DFT results

In3PAsSb (space group Imm2), +1.5% biaxial strain in the (100) plane | PET-MAD-S 1.6 (machine-learned potential) | volume 30.1 Å³/atom
AlPN2 (space group Pmma) | rev-vdW-DF2 | density of electronic states g(E) within roughly 0.2 eV on either side of the Fermi level 0.253 states/eV per atom
tetragonal TiSi3O8 (space group I-42d), I212121 configuration | r²SCAN+D3(BJ)-ATM | volume 18.3 Å³/atom
tetragonal TiRuPtSi2 (space group I-4m2) | PET-OMat-S (machine-learned potential) | heat of formation -0.63 eV per atom